{"compound": "K3Ta3O6(BO3)2", "space_group": "P-62m", "method": "DFT (r2SCAN)", "mean atoms-in-molecules (AIM) basin volume for K [Å3]": 17.9, "mean atoms-in-molecules (AIM) basin volume for Ta [Å3]": 8.9, "mean atoms-in-molecules (AIM) basin volume for B [Å3]": 1.8, "mean atoms-in-molecules (AIM) basin volume for O [Å3]": 14.8}